Ba2PdO3 (space group Immm), on the lattice of Sr2PdO3 / LAK / calculated smallest direct gap 1.173 eV
V-W-Al compound VWAl (space group P3m1, No. 156) / DFT (PBEsol) / volume 14.5 Å³ per atom
vanadium nickel arsenide (VNi5As) (space group P4/mmm, No. 123) / r2SCAN meta-GGA / lowest optical phonon at the zone centre (negative if imaginary) 150.6 cm⁻¹
Pd3Au3In2 (space group Pmmm) / TPSS (remark: doubtful: it includes the strain energy of another functional's geometry) / formation energy -0.38 eV per atom